Calculated properties

- NiH₃IO₆·6H₂O [Pc]: r²SCAN+rVV10 I quadrupolar coupling magnitude 283 MHz, highest I NQR frequency 78.4 MHz
- SrRuB₂O₆ [R3̄]: DFT (r2SCAN) Ru quadrupolar coupling magnitude 209 MHz, highest Ru NQR frequency 61.8 MHz, principal EFG component Vzz at the B site 2.72 ×10²¹ V/m², η of the EFG at B 0.15, B quadrupolar coupling magnitude 2.67 MHz, highest B NQR frequency 1.34 MHz